DFT results

With mBEEF, we obtain for TiTeSe$_2$ (Pm, monoclinic) (+3.6% uniaxial deformation along [100], cell otherwise fixed) a computed band gap of 0.00 eV.

Calculations on HgWF$_6$ (R-3, rhombohedral) with PBEsol yield a computed band gap of 1.44 eV.